Calculated properties

PBE+D3(BJ) gives WPI (No. 187) a volume of 20 Å³ per atom. r2SCAN gives Sc₂AlN₃ (No. 139) (remark: doubtful: it includes the strain energy of another functional's geometry) an energy of formation of -1.8 eV per atom. PET-OMat-S (machine-learned potential) predicts that Cd₅PbS₆ (No. 8) has a lowest optical phonon at the zone centre (negative if imaginary) of 36.72 cm⁻¹. r2SCAN predicts that a freestanding sheet of HfTe₂I₂ has an electron affinity of 4.1 eV.